{"compound": "tin–lutetium neutral-atom pair in isolation", "system": "lowest electronic state found, the interaction energy over the bare nuclei's repulsion", "method": "scalar-relativistic r2SCAN", "remark": "not checked against measurements", "screening function at an interatomic distance of 0.9 Å": 0.00741, "screening function at an interatomic distance of 1 Å": 0.00520, "screening function at an interatomic distance of 1.1 Å": 0.00373, "screening function at an interatomic distance of 1.2 Å": 0.00269, "screening function at an interatomic distance of 1.3 Å": 0.00194, "screening function at an interatomic distance of 1.4 Å": 0.00139}
{"compound": "helium–indium neutral-atom pair in isolation", "system": "lowest electronic state found, the interaction energy over the bare nuclei's repulsion", "method": "scalar-relativistic r2SCAN", "remark": "not checked against measurements", "screening function at an interatomic distance of 0.7 Å": 0.0415, "screening function at an interatomic distance of 0.8 Å": 0.0305, "screening function at an interatomic distance of 0.9 Å": 0.0223, "screening function at an interatomic distance of 1 Å": 0.0162, "screening function at an interatomic distance of 1.1 Å": 0.0117, "screening function at an interatomic distance of 1.2 Å": 0.00849}
{"compound": "scandium–arsenic neutral-atom pair in isolation", "system": "lowest electronic state found, the interaction energy over the bare nuclei's repulsion", "method": "scalar-relativistic r2SCAN", "remark": "not checked against measurements", "screening function at an interatomic distance of 0.25 Å": 0.190, "screening function at an interatomic distance of 0.3 Å": 0.148, "screening function at an interatomic distance of 0.35 Å": 0.119, "screening function at an interatomic distance of 0.4 Å": 0.0974, "screening function at an interatomic distance of 0.45 Å": 0.0777, "screening function at an interatomic distance of 0.5 Å": 0.0616}
{"compound": "lithium–hafnium neutral-atom pair in isolation", "system": "lowest electronic state found, the interaction energy over the bare nuclei's repulsion", "method": "scalar-relativistic r2SCAN", "remark": "not checked against measurements; lacks spin-orbit coupling, which matters here", "screening function at an interatomic distance of 0.7 Å": 0.0273, "screening function at an interatomic distance of 0.8 Å": 0.0197, "screening function at an interatomic distance of 0.9 Å": 0.0142, "screening function at an interatomic distance of 1 Å": 0.0102, "screening function at an interatomic distance of 1.1 Å": 0.00725, "screening function at an interatomic distance of 1.2 Å": 0.00520}
{"compound": "fluorine–technetium neutral-atom pair in isolation", "system": "lowest electronic state found, the interaction energy over the bare nuclei's repulsion", "method": "scalar-relativistic r2SCAN", "remark": "not checked against measurements; r2SCAN's free Tc atom has a configuration that isn't the lowest in CCSD(T)", "screening function at an interatomic distance of 1.4 Å": 0.000414, "screening function at an interatomic distance of 1.5 Å": -0.000406, "screening function at an interatomic distance of 1.6 Å": -0.000940}
{"compound": "germanium–ruthenium neutral-atom pair in isolation", "system": "lowest electronic state found, the interaction energy over the bare nuclei's repulsion", "method": "scalar-relativistic r2SCAN", "remark": "not checked against measurements", "screening function at an interatomic distance of 0.7 Å": 0.0220, "screening function at an interatomic distance of 0.8 Å": 0.0152, "screening function at an interatomic distance of 0.9 Å": 0.0107, "screening function at an interatomic distance of 1 Å": 0.00751, "screening function at an interatomic distance of 1.1 Å": 0.00520, "screening function at an interatomic distance of 1.2 Å": 0.00352}
{"compound": "iron–rhodium neutral-atom pair in isolation", "system": "lowest electronic state found, the interaction energy over the bare nuclei's repulsion", "method": "scalar-relativistic r2SCAN", "remark": "not checked against measurements", "screening function at an interatomic distance of 1.2 Å": 0.00263, "screening function at an interatomic distance of 1.3 Å": 0.00164, "screening function at an interatomic distance of 1.4 Å": 0.000992, "screening function at an interatomic distance of 1.5 Å": 0.000514, "screening function at an interatomic distance of 1.6 Å": 0.000199, "screening function at an interatomic distance of 1.8 Å": -0.000187}
{"compound": "copper–gallium neutral-atom pair in isolation", "system": "lowest electronic state found, the interaction energy over the bare nuclei's repulsion", "method": "scalar-relativistic r2SCAN", "remark": "not checked against measurements", "screening function at an interatomic distance of 0.25 Å": 0.179, "screening function at an interatomic distance of 0.3 Å": 0.141, "screening function at an interatomic distance of 0.35 Å": 0.111, "screening function at an interatomic distance of 0.4 Å": 0.0853, "screening function at an interatomic distance of 0.45 Å": 0.0667, "screening function at an interatomic distance of 0.5 Å": 0.0533}
{"compound": "an isolated pair of neutral Mg and Br atoms", "system": "lowest electronic state found, the interaction energy over the bare nuclei's repulsion", "method": "scalar-relativistic r2SCAN", "remark": "not checked against measurements", "screening function at an interatomic distance of 0.2 Å": 0.266, "screening function at an interatomic distance of 0.25 Å": 0.209, "screening function at an interatomic distance of 0.3 Å": 0.164, "screening function at an interatomic distance of 0.35 Å": 0.130, "screening function at an interatomic distance of 0.4 Å": 0.105, "screening function at an interatomic distance of 0.45 Å": 0.0859}
{"compound": "fluorine–ruthenium neutral-atom pair in isolation", "system": "lowest electronic state found, the interaction energy over the bare nuclei's repulsion", "method": "scalar-relativistic r2SCAN", "remark": "not checked against measurements", "screening function at an interatomic distance of 1.1 Å": 0.00529, "screening function at an interatomic distance of 1.2 Å": 0.00308, "screening function at an interatomic distance of 1.3 Å": 0.00150, "screening function at an interatomic distance of 1.4 Å": 0.000411, "screening function at an interatomic distance of 1.5 Å": -0.000306, "screening function at an interatomic distance of 1.6 Å": -0.000797}
{"compound": "hydrogen–cesium neutral-atom pair in isolation", "system": "lowest electronic state found, the interaction energy over the bare nuclei's repulsion", "method": "scalar-relativistic r2SCAN", "remark": "not checked against measurements", "screening function at an interatomic distance of 0.25 Å": 0.232, "screening function at an interatomic distance of 0.3 Å": 0.188, "screening function at an interatomic distance of 0.35 Å": 0.154, "screening function at an interatomic distance of 0.4 Å": 0.128, "screening function at an interatomic distance of 0.45 Å": 0.108, "screening function at an interatomic distance of 0.5 Å": 0.0929}
{"compound": "chlorine–copper neutral-atom pair in isolation", "system": "lowest electronic state found, the interaction energy over the bare nuclei's repulsion", "method": "scalar-relativistic r2SCAN", "remark": "not checked against measurements", "screening function at an interatomic distance of 0.5 Å": 0.0667, "screening function at an interatomic distance of 0.6 Å": 0.0440, "screening function at an interatomic distance of 0.7 Å": 0.0280, "screening function at an interatomic distance of 0.8 Å": 0.0182, "screening function at an interatomic distance of 0.9 Å": 0.0122, "screening function at an interatomic distance of 1 Å": 0.00836}
{"compound": "barium–rhenium neutral-atom pair in isolation", "system": "lowest electronic state found, the interaction energy over the bare nuclei's repulsion", "method": "scalar-relativistic r2SCAN", "remark": "not checked against measurements", "screening function at an interatomic distance of 0.9 Å": 0.00757, "screening function at an interatomic distance of 1 Å": 0.00530, "screening function at an interatomic distance of 1.1 Å": 0.00370}
{"compound": "arsenic–lanthanum neutral-atom pair in isolation", "system": "lowest electronic state found, the interaction energy over the bare nuclei's repulsion", "method": "scalar-relativistic r2SCAN", "remark": "not checked against measurements", "screening function at an interatomic distance of 0.3 Å": 0.120, "screening function at an interatomic distance of 0.35 Å": 0.0949, "screening function at an interatomic distance of 0.4 Å": 0.0745, "screening function at an interatomic distance of 0.45 Å": 0.0590, "screening function at an interatomic distance of 0.5 Å": 0.0478, "screening function at an interatomic distance of 0.6 Å": 0.0326}
{"compound": "niobium–molybdenum neutral-atom pair in isolation", "system": "lowest electronic state found, the interaction energy over the bare nuclei's repulsion", "method": "scalar-relativistic r2SCAN", "remark": "not checked against measurements", "screening function at an interatomic distance of 1.3 Å": 0.00182, "screening function at an interatomic distance of 1.4 Å": 0.00102, "screening function at an interatomic distance of 1.5 Å": 0.000485, "screening function at an interatomic distance of 1.6 Å": 0.000146, "screening function at an interatomic distance of 1.8 Å": -0.000155, "screening function at an interatomic distance of 2 Å": -0.000242}
{"compound": "rubidium–tin neutral-atom pair in isolation", "system": "lowest electronic state found, the interaction energy over the bare nuclei's repulsion", "method": "scalar-relativistic r2SCAN", "remark": "not checked against measurements", "screening function at an interatomic distance of 2.2 Å": 0.000238, "screening function at an interatomic distance of 2.4 Å": 9e-05, "screening function at an interatomic distance of 2.6 Å": -2.53e-05, "screening function at an interatomic distance of 2.8 Å": -0.000103}
{"compound": "Ar–Ar pair (neutral atoms, isolated)", "system": "lowest electronic state found, the interaction energy over the bare nuclei's repulsion", "method": "scalar-relativistic r2SCAN", "remark": "this method missed its lab check on noble gases' repulsion below 80 eV", "screening function at an interatomic distance of 0.45 Å": 0.0996, "screening function at an interatomic distance of 0.5 Å": 0.0838, "screening function at an interatomic distance of 0.6 Å": 0.0621, "screening function at an interatomic distance of 0.7 Å": 0.0483, "screening function at an interatomic distance of 0.8 Å": 0.0370, "screening function at an interatomic distance of 0.9 Å": 0.0275}
{"compound": "calcium–tin neutral-atom pair in isolation", "system": "lowest electronic state found, the interaction energy over the bare nuclei's repulsion", "method": "scalar-relativistic r2SCAN", "remark": "not checked against measurements", "screening function at an interatomic distance of 0.6 Å": 0.0422, "screening function at an interatomic distance of 0.7 Å": 0.0288, "screening function at an interatomic distance of 0.8 Å": 0.0203, "screening function at an interatomic distance of 0.9 Å": 0.0149, "screening function at an interatomic distance of 1 Å": 0.0111, "screening function at an interatomic distance of 1.1 Å": 0.00840}
{"compound": "chlorine–cobalt neutral-atom pair in isolation", "system": "lowest electronic state found, the interaction energy over the bare nuclei's repulsion", "method": "scalar-relativistic r2SCAN", "remark": "not checked against measurements; r2SCAN's free Co atom has a configuration that isn't the lowest in CCSD(T)", "screening function at an interatomic distance of 1.4 Å": 0.00131, "screening function at an interatomic distance of 1.5 Å": 0.000492, "screening function at an interatomic distance of 1.6 Å": -0.000128, "screening function at an interatomic distance of 1.8 Å": -0.000864}
{"compound": "calcium–technetium neutral-atom pair in isolation", "system": "lowest electronic state found, the interaction energy over the bare nuclei's repulsion", "method": "scalar-relativistic r2SCAN", "remark": "not checked against measurements; r2SCAN's free Tc atom has a configuration that isn't the lowest in CCSD(T)", "screening function at an interatomic distance of 0.9 Å": 0.0133, "screening function at an interatomic distance of 1 Å": 0.00911, "screening function at an interatomic distance of 1.1 Å": 0.00631, "screening function at an interatomic distance of 1.2 Å": 0.00435, "screening function at an interatomic distance of 1.3 Å": 0.00291, "screening function at an interatomic distance of 1.4 Å": 0.00188}
{"compound": "manganese–tin neutral-atom pair in isolation", "system": "lowest electronic state found, the interaction energy over the bare nuclei's repulsion", "method": "scalar-relativistic r2SCAN", "remark": "not checked against measurements", "screening function at an interatomic distance of 0.3 Å": 0.133, "screening function at an interatomic distance of 0.35 Å": 0.105, "screening function at an interatomic distance of 0.4 Å": 0.0837, "screening function at an interatomic distance of 0.45 Å": 0.0681, "screening function at an interatomic distance of 0.5 Å": 0.0556, "screening function at an interatomic distance of 0.6 Å": 0.0357}
{"compound": "germanium–antimony neutral-atom pair in isolation", "system": "lowest electronic state found, the interaction energy over the bare nuclei's repulsion", "method": "scalar-relativistic r2SCAN", "remark": "not checked against measurements", "screening function at an interatomic distance of 2.2 Å": -0.000219}
{"compound": "an isolated pair of neutral He and La atoms", "system": "lowest electronic state found, the interaction energy over the bare nuclei's repulsion", "method": "scalar-relativistic r2SCAN", "remark": "not checked against measurements; r2SCAN's free La atom has a configuration that isn't the lowest in CCSD(T)", "screening function at an interatomic distance of 2 Å": 0.000813, "screening function at an interatomic distance of 2.2 Å": 0.000456, "screening function at an interatomic distance of 2.4 Å": 0.000300, "screening function at an interatomic distance of 2.6 Å": 0.000216, "screening function at an interatomic distance of 2.8 Å": 0.000173, "screening function at an interatomic distance of 3 Å": 0.000143}
{"compound": "lithium–neon neutral-atom pair in isolation", "system": "lowest electronic state found, the interaction energy over the bare nuclei's repulsion", "method": "scalar-relativistic r2SCAN", "remark": "not checked against measurements", "screening function at an interatomic distance of 0.05 Å": 0.730, "screening function at an interatomic distance of 0.07 Å": 0.658, "screening function at an interatomic distance of 0.1 Å": 0.569, "screening function at an interatomic distance of 0.125 Å": 0.505, "screening function at an interatomic distance of 0.15 Å": 0.448, "screening function at an interatomic distance of 0.2 Å": 0.352}
{"compound": "an isolated pair of neutral Kr and I atoms", "system": "lowest electronic state found, the interaction energy over the bare nuclei's repulsion", "method": "scalar-relativistic r2SCAN", "remark": "not checked against measurements", "screening function at an interatomic distance of 0.3 Å": 0.122, "screening function at an interatomic distance of 0.35 Å": 0.0970, "screening function at an interatomic distance of 0.4 Å": 0.0769, "screening function at an interatomic distance of 0.45 Å": 0.0613, "screening function at an interatomic distance of 0.5 Å": 0.0500, "screening function at an interatomic distance of 0.6 Å": 0.0349}
{"compound": "silicon–rhodium neutral-atom pair in isolation", "system": "lowest electronic state found, the interaction energy over the bare nuclei's repulsion", "method": "scalar-relativistic r2SCAN", "remark": "not checked against measurements", "screening function at an interatomic distance of 1.8 Å": -0.000646, "screening function at an interatomic distance of 2 Å": -0.000911}
{"compound": "carbon–selenium neutral-atom pair in isolation", "system": "lowest electronic state found, the interaction energy over the bare nuclei's repulsion", "method": "scalar-relativistic r2SCAN", "remark": "not checked against measurements", "screening function at an interatomic distance of 0.125 Å": 0.412, "screening function at an interatomic distance of 0.15 Å": 0.356, "screening function at an interatomic distance of 0.2 Å": 0.271, "screening function at an interatomic distance of 0.25 Å": 0.214, "screening function at an interatomic distance of 0.3 Å": 0.176, "screening function at an interatomic distance of 0.35 Å": 0.143}
{"compound": "zirconium–niobium neutral-atom pair in isolation", "system": "lowest electronic state found, the interaction energy over the bare nuclei's repulsion", "method": "scalar-relativistic r2SCAN", "remark": "not checked against measurements; r2SCAN's free Zr atom has a configuration that isn't the lowest in CCSD(T)", "screening function at an interatomic distance of 1.6 Å": 0.000418, "screening function at an interatomic distance of 1.8 Å": -6.53e-05, "screening function at an interatomic distance of 2 Å": -0.000239}
{"compound": "germanium–hafnium neutral-atom pair in isolation", "system": "lowest electronic state found, the interaction energy over the bare nuclei's repulsion", "method": "scalar-relativistic r2SCAN", "remark": "not checked against measurements; lacks spin-orbit coupling, which matters here", "screening function at an interatomic distance of 1.6 Å": 0.000515, "screening function at an interatomic distance of 1.8 Å": 0.000142, "screening function at an interatomic distance of 2 Å": -6.01e-05, "screening function at an interatomic distance of 2.2 Å": -0.000157}
{"compound": "titanium–zinc neutral-atom pair in isolation", "system": "lowest electronic state found, the interaction energy over the bare nuclei's repulsion", "method": "scalar-relativistic r2SCAN", "remark": "not checked against measurements; r2SCAN's free Ti atom has a configuration that isn't the lowest in CCSD(T)", "screening function at an interatomic distance of 1.5 Å": 0.00169, "screening function at an interatomic distance of 1.6 Å": 0.00122, "screening function at an interatomic distance of 1.8 Å": 0.000590, "screening function at an interatomic distance of 2 Å": 0.000226, "screening function at an interatomic distance of 2.2 Å": 1.65e-05, "screening function at an interatomic distance of 2.4 Å": -9.43e-05}
{"compound": "germanium–rubidium neutral-atom pair in isolation", "system": "lowest electronic state found, the interaction energy over the bare nuclei's repulsion", "method": "scalar-relativistic r2SCAN", "remark": "not checked against measurements", "screening function at an interatomic distance of 0.7 Å": 0.0244, "screening function at an interatomic distance of 0.8 Å": 0.0165, "screening function at an interatomic distance of 0.9 Å": 0.0117, "screening function at an interatomic distance of 1 Å": 0.00849, "screening function at an interatomic distance of 1.1 Å": 0.00627, "screening function at an interatomic distance of 1.2 Å": 0.00464}
{"compound": "an isolated pair of neutral Ar and Os atoms", "system": "lowest electronic state found, the interaction energy over the bare nuclei's repulsion", "method": "scalar-relativistic r2SCAN", "remark": "not checked against measurements", "screening function at an interatomic distance of 0.3 Å": 0.120, "screening function at an interatomic distance of 0.35 Å": 0.0941, "screening function at an interatomic distance of 0.4 Å": 0.0742, "screening function at an interatomic distance of 0.45 Å": 0.0588, "screening function at an interatomic distance of 0.5 Å": 0.0470, "screening function at an interatomic distance of 0.6 Å": 0.0313}